crystal, symmetry, case, method, remark, zero phonon line (hole capture at charge 0) [eV], relaxation energy (hole capture at charge 0) [eV], mean phonon energy (hole capture at charge 0) [meV], lower bound on the Huang Rhys factor (hole capture at charge 0), classical barrier to nonradiative capture (hole capture at charge 0) [eV], emission width at 300 K (hole capture at charge 0) [eV]
2H-MoS2, P63/mmc, interstitial H, r2SCAN+rVV10 with HSE06 band edges, a charge may not be stable; not checked against measurements, 0.99, 0.54, 44, 12.3, 0.09, 0.44